{"compound": "Sr2CrMoO6", "space_group": "C2/m", "method": "r2SCAN+U", "largest atomic moment [μB]": 2.31, "magnetisation [T]": 0.00, "lead of parallel spins over the best other order [meV per magnetic atom]": -20}
{"compound": "Zr7Mo(P2O7)8", "space_group": "P-1", "method": "PBE0", "remark": "the magnetic order is undecided", "largest atomic moment [μB]": 1.08, "magnetisation [T]": 0.02}